## ZB GaAs, chlorine interstitial defect, defect charge of +1
GGA-PBEsol results
remark: from a small supercell, whose images affect the defect strongly; rough, as an atom is too loosely held to be harmonic
Cl self-force constant along the softest principal axis: 0.8 eV/Å²
intermediate principal value of the onsite force-constant tensor Φ<sub>ii</sub> of the chlorine atom: 5.0 eV/Å²
largest eigenvalue of the on-site force-constant matrix of Cl: 15.8 eV/Å²